Computed values

r²SCAN ΔSCF predicts that an O atom (of a hydroxyl; neighbours Ga at 1.91 Å (which has 5 O), In at 2.31 Å (3 O); H at 0.967 Å; 0.97 Å from the defect) at interstitial H (charge -1; as a hydroxyl; nearest metals Ga at 2.4 Å, In at 2.6 Å, Ga at 2.7 Å, Ga at 2.9 Å and Zn at 3.1 Å) in amorphous phase of InGaZnO<sub>4</sub> (3 K/ps quench) (remark: a learned potential made the glass; metals trap two of the electrons, and in HSE06 such forms are almost never as stable as charge +1; without the cell's charged background, about 0.2 eV higher per unit of positive charge) has an O 1s core-level binding energy shift relative to the O average in the defect-free film of 0.70 eV.

r²SCAN ΔSCF predicts that Mg on Si's site next to interstitial K in α-quartz SiO2 [P3221] (charge -1, atom: O with 1 Si at 1.55 Å, 1 Mg at 1.87 Å and 1 K at 2.82 Å, 1.9 Å from the defect) (remark: such values missed their lab check) has a ΔE<sub>B</sub>(O 1s) relative to the perfect crystal of -3.25 eV, an initial-state component of the oxygen 1s XPS chemical shift, referenced to the defect-free host of -3.00 eV and a screening contribution to the O 1s binding-energy shift with respect to the pristine crystal of -0.25 eV.

r²SCAN ΔSCF gives a defect pair of substitutional tin on the hafnium site and a native oxygen interstitial in baddeleyite-type HfO<sub>2</sub> (charge -2, atom: O with 3 Hf at 2.06 to 2.19 Å and 5 O at 2.36 to 2.60 Å, part of the defect) (remark: such values missed their lab check) a ΔE<sub>B</sub>(O 1s) relative to the perfect-crystal O site average of -1.46 eV, an initial-state contribution to the O 1s core-level shift relative to the average over O sites in the perfect crystal of -1.30 eV and a final-state relaxation contribution to the O 1s BE shift from the perfect-lattice O site average of -0.16 eV.

r²SCAN ΔSCF gives an interstitial rhodium atom in α-Al<sub>2</sub>O<sub>3</sub> (charge +3, atom: O with 3 Al at 1.86 to 2.08 Å and 1 Rh at 1.95 Å, 1.9 Å from the defect) (remark: such values missed their lab check) a ΔE<sub>B</sub>(O 1s) relative to the perfect crystal of 1.36 eV, an initial-state component of the oxygen 1s XPS chemical shift, referenced to the defect-free host of 1.93 eV and a screening contribution to the O 1s binding-energy shift with respect to the pristine crystal of -0.57 eV.